{"formula": "(101) face of alpha-cristobalite SiO₂ carrying 4.9 hydroxyls per square nanometre as single silanols", "case": "surface O atom (bonded to H and Si, and to Al of the adsorbate; level with the adsorbate-free surface's top heavy atom) beside the adsorbed product of the step O-AlCl2* + H2O → O-AlCl(OH)* + HCl (earlier: AlCl3 monomer binds at O-H and loses Cl as HCl), coverage 0.61 per nm²", "xc": "r2SCAN ΔSCF on r2SCAN+rVV10 geometries", "remark": "its lab check passed, but had no case like this; the product may have lower forms", "core-level O 1s binding energy (from the vacuum level of the adsorbate-free surface, calibrated to one measured line) [eV]": 540.33, "core-level O 1s binding-energy shift (relative to the substrate's own line) [eV]": 2.36, "initial-state part of the O 1s shift (relative to the substrate's own line) [eV]": 1.98, "final-state (screening) part of the O 1s shift (relative to the substrate's own line) [eV]": 0.38}